{"formula": "electron-induced heterolytic cleavage of an isolated Co2(CO)8 molecule into Co(CO)4⁺ and Co(CO)4⁻ ions", "xc": "r2SCAN-D4//ωB97X-D3(BJ)", "remark": "not checked against measurements; a ground state's spin is unsure", "thermochemical threshold energy at 0 K [eV]": 6.38}
{"formula": "a-SiO2 (4.1 OH/nm²)", "case": "reaction O-H* + MoO2Cl2 → O-MoO2Cl* + HCl at a full inhibitor layer of trimethoxy(propyl)silane (bound by Si(nPr)(OMe)3 + H* → SiC5H13O2* + CH4O; 2.8 per nm²), less one molecule per cell,, A = 1.45 nm² per cell", "xc": "r2SCAN+rVV10", "remark": "one patch of a glass that a learned potential made; the slab has a lower form", "reacting H-Cl distance at the transition state [Å]": 1.52, "reacting Mo-O distance at the transition state [Å]": 2.05, "reacting O-H distance at the transition state [Å]": 1.23, "reacting Mo-Cl distance at the transition state [Å]": 2.88}
{"formula": "(0001) face of beta-Si3N4 bearing, per square nanometer, 6.0 F and 6.0 NH, then modified by adsorption of 1.3 HF per square nanometer", "case": "surface area of 1.50 nm² per cell", "xc": "r2SCAN+rVV10", "remark": "a rebuilt layer, which a real surface needn't reach; from a provisional projection", "mean F-Si ICOHP (added F bonded to 1 Si) [eV]": -8.82, "mean F-Si bond order ICOBI (added F bonded to 1 Si)": 0.65}
{"formula": "gas-phase ion-pair dissociation e⁻ + RuH2 → RuH⁺ + H⁻ + e⁻", "xc": "ωB97M-V//ωB97X-D3(BJ)", "remark": "not checked against measurements; a ground state's spin is unsure", "thermochemical threshold energy at 0 K [eV]": 10.09}